triclinic Ba3La8BiF32 [P1, triclinic]
functional: PBE0
remark: the magnetic order is undecided
net magnetization: 0.02 μB per atom

tetragonal Cu2BeSiTe4 [I-42m, tetragonal]
functional: r2SCAN+rVV10
net magnetization: 0.00 μB per atom

monoclinic Ca2Ag3Ga [Cm, monoclinic]
functional: r2SCAN meta-GGA
net magnetization: 0.00 μB per atom

orthorhombic Ag2GeSeS2 [Cmc21, orthorhombic]
functional: r2SCANh
net magnetization: 0.00 μB per atom

O-form P2O5
functional: r2SCAN meta-GGA
net magnetization: 0.00 μB per atom

orthorhombic RbAlO2 [Pbca, orthorhombic]
functional: r2SCAN meta-GGA
net magnetization: 0.00 μB per atom

CaGeO3 [C2/c]
functional: HSE06 hybrid DFT
net magnetization: 0.00 μB per atom

tetragonal Zn8Ga15Ge8SbN32 [I-4, tetragonal]
functional: r2SCANh
net magnetization: 0.00 μB per atom

tetragonal Mg8Hg7GeSi16As32 [I-4, tetragonal]
functional: r2SCANh
net magnetization: 0.00 μB per atom

orthorhombic Ca2FeO4 [Cmce, orthorhombic]
functional: r2SCAN+U
remark: the magnetic order is undecided
net magnetization: 0.57 μB per atom

rhombohedral ordered Bi2Te1.5S1.5 [R3m, rhombohedral]
functional: r2SCAN+rVV10
net magnetization: 0.00 μB per atom

orthorhombic K2ZnSe2 [Ibam, orthorhombic]
functional: r2SCAN meta-GGA
net magnetization: 0.00 μB per atom

cubic Pd7Cd4Ga6 [Im-3m, cubic]
functional: r2SCAN meta-GGA
net magnetization: 0.00 μB per atom

orthorhombic YAg7Al5 [Imm2, orthorhombic]
functional: r2SCAN meta-GGA
net magnetization: 0.00 μB per atom

orthorhombic Ba16ZnSc7Mo8O48 [Fmmm, orthorhombic]
functional: r2SCAN+U
remark: the magnetic order is undecided
net magnetization: 0.04 μB per atom

tetragonal Cu3Ag [P4/nmm, tetragonal]
functional: BEEF-vdW
net magnetization: 0.00 μB per atom

orthorhombic BaLu2O4 [Pnma, orthorhombic]
functional: r2SCAN+rVV10
net magnetization: 0.00 μB per atom

Cu3AsS4 [Pmn21]
functional: r2SCAN+rVV10
net magnetization: 0.00 μB per atom

tetragonal Ni6SnTe2 [I4mm, tetragonal]
functional: r2SCAN meta-GGA
remark: the magnetic order is undecided
net magnetization: 0.02 μB per atom

Sr3MgTa2O9 [P-3m1]
functional: HSE06 hybrid DFT
net magnetization: 0.00 μB per atom

hexagonal Sc3Bi2Se [P63/mmc, hexagonal]
functional: r2SCAN+rVV10
net magnetization: 0.00 μB per atom

orthorhombic Mg2AsN3 [Cmc21, orthorhombic]
functional: r2SCAN+rVV10
net magnetization: 0.00 μB per atom

HfTaSe4 [C2/m]
functional: r2SCAN+D4
net magnetization: 0.00 μB per atom

SrEuMnO4 [I4mm]
functional: r2SCANh
remark: the magnetic order is undecided
net magnetization: 0.43 μB per atom

SnSb4Se4 [P-3m1]
functional: r2SCAN+rVV10
net magnetization: 0.00 μB per atom

orthorhombic Lu2MnCo2 [Immm, orthorhombic]
functional: r2SCAN meta-GGA
net magnetization: 0.00 μB per atom

rhombohedral Tl2BaO2 [R-3m, rhombohedral]
functional: r2SCAN meta-GGA
net magnetization: 0.00 μB per atom

rhombohedral Cr15Ta16PoO88 [R3m, rhombohedral]
functional: r2SCAN+rVV10
net magnetization: 0.00 μB per atom

Ba3Bi2RuO9 [P-1]
functional: r2SCAN+rVV10
net magnetization: 0.00 μB per atom

tetragonal KAu2Zn2 [I4/mmm, tetragonal]
functional: r2SCAN+rVV10
net magnetization: 0.00 μB per atom

orthorhombic SrZnSnSe4 [Fdd2, orthorhombic]
functional: r2SCAN+rVV10
net magnetization: 0.00 μB per atom

trigonal Ti3TaIn2C2 [P3m1, trigonal]
functional: r2SCAN+rVV10
net magnetization: 0.00 μB per atom